DFT results

When RhGeTe in Pbca, #61 is calculated with r²SCAN, the mass density is 8.45 g/cm3, the energy relative to competing phases is -51 meV atom⁻¹ and the atomization energy per atom is 4.38 eV per atom.